DFT results

formula	symmetry	functional	band gap energy Eg at T = 300 K (r2SCAN) [eV]	experiment
6H-SiC	P63mc	r²SCAN	2.15	band gap 3.02 eV (6H, indirect)
BiGaO3	Pcca	r²SCAN	2.02	-